{"compound": "gas-phase dissociative electron attachment e⁻ + Hf(NH2)3(NMe2) → Hf(NH2)2(NMe2)⁻ + NH2", "method": "r2SCAN-D4//ωB97X-D3(BJ)", "remark": "not checked against measurements", "thermochemical reaction threshold ΔE(0 K) [eV]": 4.24}
{"compound": "bare Ru(0001) versus β-Si3N4(0001) with 6.0 OH and 6.0 NH per nm²", "system": "initial uptake of bis(ethylcyclopentadienyl)ruthenium after the inhibitor bis(dimethylamino)dimethylsilane (100 Pa; a full layer wherever it stays), precursor at 10 Pa", "method": "transition-state theory on rev-vdW-DF2//r2SCAN+rVV10 (no better than guessing on published processes)", "remark": "this method missed its lab check on sticking probabilities; first steps on ideal surfaces, not a film's selectivity; the slab has a lower form; this approach missed its lab check on selectivity; uptake on Ru(0001) is rough; uptake on hydroxylated Si3N4 may be too low", "log10 of the uptake rate on Ru(0001) over that on hydroxylated Si3N4 at 150 °C": 15.3, "log10 of the uptake rate on Ru(0001) over that on hydroxylated Si3N4 at 250 °C": 11.1, "log10 of the uptake rate on Ru(0001) over that on hydroxylated Si3N4 at 350 °C": 8.3}
{"compound": "gas-phase dissociative electron attachment e⁻ + Rh(thd)(CO) → Rh(CO)⁻ + thd", "system": "thd: 2,2,6,6-tetramethyl-3,5-heptanedionato", "method": "PBE0-D3(BJ)//ωB97X-D3(BJ)", "remark": "not checked against measurements", "thermochemical reaction threshold ΔE(0 K) [eV]": 2.34}
{"compound": "pristine Ru(0001)", "system": "MoO2Cl2 adsorbed on a full inhibitor layer of butanethiol (bound by BuSH → C4H9S* + ½ H2; 5.7 per nm²), less one molecule per cell,, 1.57 nm² cell", "method": "rev-vdW-DF2//r2SCAN+rVV10", "remark": "not checked against measurements; it binds more strongly between the inhibitors; the adsorbed precursor is ionized, so this holds only at about one per cell", "adsorption energy of the intact molecule, negative when bound [eV]": -0.82}
{"compound": "TiN", "space_group": "Fm-3m, No. 225", "system": "(601) surface plane, unreconstructed, vicinal to (100)", "method": "RPBE on rescaled PBEsol geometries", "remark": "not checked against measurements", "γ_surf [J m⁻²]": 1.25}
{"compound": "an adatom of Cu on free-standing monolayer 1T-SnS2", "method": "dielectric-dependent range-separated hybrid r2SCAN", "remark": "the defect holds the carrier little better than the perfect sheet does; such values missed their lab check", "(2+/1+) CTL above the VBM [eV]": -0.05, "(2+/1+) CTL below the CBM [eV]": 3.63, "defect level ε(+2/+1) with respect to the vacuum level [eV]": -8.07}
{"compound": "W", "space_group": "Pm-3n, No. 223", "system": "Co interstitial", "method": "RPBE on r2SCAN geometries", "remark": "not checked against measurements", "heat of solution of Co from bulk cobalt [eV]": 4.52}
{"compound": "cyclo[C(CH2CH3)(SiH3)CHCHCHCH] adsorbed on Co/Si-terminated CoSi2(110)", "method": "detailed balance with unit sticking on optB88-vdW//rev-vdW-DF2", "remark": "the same calculation in rev-vdW-DF2 missed its lab check on binding energies", "log10 of the thermal desorption rate constant k_des in s⁻¹ at 200 °C": 4.1, "log10 of the thermal desorption rate constant k_des in s⁻¹ at 300 °C": 6.6, "log10 of the thermal desorption rate constant k_des in s⁻¹ at 400 °C": 8.4}
{"compound": "beta-Si3N4", "space_group": "P63/m", "system": "Au on Si's site, net spin 1 μB at charge 0 and 0 μB at charge -1", "method": "DFT-r2SCAN", "remark": "the spin is unsure; from an extrapolated curve; such barriers missed their lab check, and real ones can be far lower", "classical barrier to hole trapping by the defect in charge state -1, from configuration-coordinate curves [eV]": 0.07}
{"compound": "orthorhombic (Pca2_1) Hf0.5Zr0.5O2(111) ferroelectric capacitor with Ru(0001) electrodes at zero bias", "system": "6 cation planes thick, ordered alloy, hcp Ru strained to fit the film, abrupt single-domain model, polarization counted from cubic fluorite, with 1/2 O removed and 1/2 N added for each outermost cation at its top interface, polarized toward the top interface", "method": "TASK on r2SCAN+rVV10 geometries", "remark": "the same calculation in HSE06 missed its lab check", "n-type Schottky barrier with polarisation pointing away from the interface [eV]": 2.14, "electron Schottky barrier height with polarization pointing toward the interface [eV]": 1.94, "p-type Schottky barrier with polarisation pointing away from the interface [eV]": 3.18, "hole barrier Φ_h at the interface with positive bound polarization charge [eV]": 3.38}
{"compound": "Ag", "space_group": "Fm-3m, No. 225", "system": "in tension along [110], other stresses relaxed", "method": "DFT-r2SCAN", "length of the most stretched Ag–Ag bond at 0% tensile strain [Å]": 2.903, "length of the most stretched Ag–Ag bond at 1% tensile strain [Å]": 2.932, "length of the most stretched Ag–Ag bond at 2.5% tensile strain [Å]": 2.976, "length of the most stretched Ag–Ag bond at 5% tensile strain [Å]": 3.049, "length of the most stretched Ag–Ag bond at 6.2% tensile strain [Å]": 3.085, "length of the most stretched Ag–Ag bond at 6.9% tensile strain [Å]": 3.103}
{"compound": "near-interface O vacancy in SiO2/4H-SiC(11-20)", "system": "3.0 Å into the amorphous SiO2 from interface 2, at a site bonded to 2 Si", "method": "DFT-HSE06", "remark": "one site in one model; a metastable level; this method missed its lab check", "thermodynamic transition level ε(+2/+1) relative to the 4H-SiC valence band maximum [eV]": 0.72, "E_C − ε(+2/+1) of 4H-SiC [eV]": 2.41, "E(+2/+1) − E_V, with E_V of amorphous SiO2 [eV]": 2.89, "separation between the amorphous SiO2 conduction-band edge and the +2/+1 trap level, E_C − E_t [eV]": 4.58}
{"compound": "Cu_4 on low-temperature (α) cristobalite SiO2(101), 4.9 Cl·nm⁻²", "system": "unreacted with the surface", "method": "HSE06+D3(BJ)//r2SCAN+rVV10", "remark": "the same calculation in r2SCAN+rVV10 missed its lab check; rests on an intact structure that is metastable against reacting with the surface; the flat form isn't level", "energy of the heaped or upright form less the flat-lying form [eV]": 0.17}
{"compound": "dissociation of gaseous MoCl(CO)5 into MoCl(CO)4 and CO", "method": "PBE0-D3(BJ)//ωB97X-D3(BJ)", "remark": "not checked against measurements", "bond cleavage energy at 0 K [eV]": 1.20}
{"compound": "ligand-exchange pathway from MoO2Br2 + SiH2Cl2 to MoH(O)2Br + SiHBrCl2 in the gas phase", "method": "PW6B95-D3(BJ)//ωB97X-D3(BJ)", "remark": "not checked against measurements", "heat of reaction ΔH at 298 K [kJ/mol]": 49.7}
{"compound": "bare Cu(111)", "system": "C atom (bonded to 2 H, C and S) of intact adsorbed BuSH, coverage 1.14 per nm²", "method": "PBEsol ΔSCF on r2SCAN+rVV10 geometries", "remark": "not checked against measurements", "core-level C 1s binding-energy shift (relative to C bonded to 2 H, C and S in gaseous BuSH, after adding the adsorbate-free surface's work function) [eV]": -1.13}
{"compound": "gas-phase dissociative electron attachment e⁻ + ZnEt(NCO) → ZnEt⁻ + NCO", "method": "B2GP-PLYP-D3(BJ)//ωB97X-D3(BJ)", "remark": "not checked against measurements", "thermochemical reaction threshold ΔE(0 K) [eV]": 3.94}
{"compound": "the gas-phase abstraction TiCl4 + CH3 → TiCl3 + CH3Cl", "method": "CCSD(T)//ωB97X-D3(BJ)", "remark": "the same calculation in ωB97M-V missed its lab check on activation energies; its basis overbinds saddles with such heavy atoms, so the barrier is probably too low", "ΔH‡ (298 K, doublet path, vs. separated reactants) [kJ/mol]": 45.7}
{"compound": "the reaction TaCp2* → Ta(cyclo[CCHCHCHCH])(Cp)* + H* on Si-terminated TaSi2(10-12)", "method": "optB88-vdW//rev-vdW-DF2", "remark": "the same calculation in rev-vdW-DF2 missed its lab check; the surface itself rearranges", "E_TS − E_IS, with the adsorbed reactant as initial state [eV]": 0.33}
{"compound": "interstitial nitrogen at the commensurate interface between tetragonal-phase WSi2(110) and silicon-terminated 3C-SiC(111)", "system": "most stable site, one solute atom per 0.71 nm², matched at 4:9 surface cells, rotated by 0.2°, SiC strained by -1.7% and -2.5%", "method": "DFT-r2SCAN", "remark": "an idealized interface, with no sites tried inside the SiC", "distance from the N solute to the nearest Si atom [Å]": 1.72, "distance from the N solute to the nearest W atom [Å]": 2.04, "Bader charge on the N solute atom [e]": -2.28, "V_Vor(N solute) [Å^3]": 10.1}
{"compound": "gaseous Mg(NH2)2⁻", "system": "doublet, anion of: diamidomagnesium", "method": "ωB97X-D3(BJ)", "magnesium–nitrogen distance (centre to ligand) [Å]": 1.956, "angle subtended at Mg by two N atoms [deg]": 126}
{"compound": "the gas-phase dissociative electron attachment e⁻ + NbBr2 → NbBr⁻ + Br", "method": "r2SCAN-D4//ωB97X-D3(BJ)", "remark": "not checked against measurements; a ground state's spin is unsure", "thermochemical reaction threshold ΔE(0 K) [eV]": 3.09}
{"compound": "the reaction Al(CH3)2Cl* → Al(CH3)2* + Cl* on Al-terminated θ-CuAl2(001) precovered with 2.2 acac per nm²", "system": "1.83 nm² cell, acac: acetylacetonate", "method": "harmonic transition-state theory on optB88-vdW//rev-vdW-DF2", "remark": "the same calculation in rev-vdW-DF2 missed its lab check on clean surfaces' barriers; the surface itself rearranges; the layer has a lower arrangement that the search missed; the saddle has no imaginary mode on a rigid slab; may be too fast, as any rise to the separated fragments isn't counted", "log₁₀ of the forward rate constant k_f (s⁻¹) at 200 °C": 3.7, "log₁₀ of the forward rate constant k_f (s⁻¹) at 300 °C": 5.2, "log₁₀ of the forward rate constant k_f (s⁻¹) at 400 °C": 6.3}
{"compound": "bcc Mo Σ11 (332)[1-10] symmetric tilt grain boundary containing Cu", "system": "substituting for Mo 2.5 Å from the boundary plane, one solute atom per 0.93 nm²", "method": "DFT-r2SCAN", "remark": "this method missed its lab check", "solute binding energy relative to a substitutional site in bulk Mo, negative if bound [eV]": -0.34}